compound & system & method & remark & onset energy of the oxygen K-edge NEXAFS spectrum at the 0.25 Mb level [eV] & O K-edge absorption centroid position in the 528–548 eV window [eV] & O K-edge XANES peak energy (peak 1 of 2) [eV] & O K-edge absorption peak energy (2nd of 2 peaks) [eV] \\
\hline
amorphous Ga-Zn oxide (Ga:Zn = 1:1) & O atom (neighbours Ga at 1.83 Å (which has 4 O), Ga at 1.86 Å (4 O), Zn at 1.91 Å (4 O)), defect-free, quenched sample 7, 1 eV broadening, energy scale calibrated to ZnO's measured peak & LAK with a full core hole on r2SCAN geometries & such values missed their lab check; a learned potential made the glass & 532.86 & 538.83 & 534.9 & 546.4 \\